1. Pmmn RuB$_2$(001) grown on Pbca ZnAs(001): r2SCAN+rVV10 (remark: this method failed a lab check: work of separation) ideal work of separation (W$_{sep}$) 2.15 J m⁻²
2. Pn-3m SiC$_2$N$_4$(110) grown on Cc Ga$_2$Se$_3$(010): r2SCAN+rVV10 ideal work of separation (W$_{sep}$) 0.51 J m⁻², shortest distance across the interface 1.86 Å, interface dipole 0.33 eV
3. Pm-3m TiRe(111) grown on Fm-3m CoSi$_2$(111): r2SCAN+rVV10 ideal work of separation (W$_{sep}$) 4.77 J m⁻², shortest distance across the interface 2.41 Å, contact potential difference -0.81 eV
4. Pnma Ca2Sn(100) on P42/mnm SnO2(100): r2SCAN+rVV10 ideal work of separation (W$_{sep}$) 1.68 J m⁻², shortest distance across the interface 2.17 Å, interface dipole -3.28 eV